First-principles data

According to DFT (r2SCAN), Al4Co10NiPt (Imm2) (-4.5% uniaxial strain along [100]) (remark: doubtful: the cells may be in different spin or electronic states, so their differences needn't come from the stated change) has a magnetic moment of 0.92 μB per atom.

At the DFT (LDA) level, C6H3Br3 (C2/c) (remark: doubtful) shows an electron effective mass of 1.13 electron masses.

At the vdW-DF3-opt1 level, Hf2Al2C3 (C2/m) shows a density of states within about 0.2 eV of the Fermi level of 0.288 states/eV per atom.

At the DFT-PBEsol level, AuF6NiRb2 (Fm-3m) shows a density of states within about 0.2 eV of the Fermi level of 0.127 states/eV per atom, a spin polarisation near the Fermi level of 91.84 % and a largest spin moment on one atom of 1.012 μB.